Ba₃HfZr₂O₉ (space group Cmmm, No. 65) by MACE-MPA-0 (machine-learned potential) => softest optical mode frequency at q = 0 (negative if unstable) 74.67 cm-1